Simulation summary

We ran DFT (r2SCAN) on PdAl4F15 (C2/c) and found that its shear modulus is 58 GPa and its Young's modulus is 126 GPa.